amorphous phase of InGaZnO<sub>4</sub> (3 K/ps quench), O atom (bonded to 2 In, 1 Ga and 1 Zn at 1.90 to 2.31 Å), sample 5, generated by quenching, no defect introduced | LAK on r2SCAN geometries (remark: such values missed their lab check; a learned potential made the glass; the sign means little, as η is near 1) | ¹⁷O quadrupolar coupling constant C_Q 2.82 MHz
amorphous In-Ga-Zn-O (In:Ga:Zn = 5:1:3), O atom (bonded to 1 Ga and 2 Zn; 3.34 Å from the defect) at an O vacancy (charge +2; the missing O was bonded to 1 In, 1 Ga and 2 Zn; nearest metals Zn at 2.0 Å, Zn at 2.3 Å, In at 2.6 Å, Ga at 2.9 Å and Ga at 3.2 Å) | HSE06 on r2SCAN geometries (remark: such values missed their lab check; a learned potential made the glass; includes a lasting rearrangement of the glass) | ¹⁷O quadrupolar coupling constant C_Q 3.68 MHz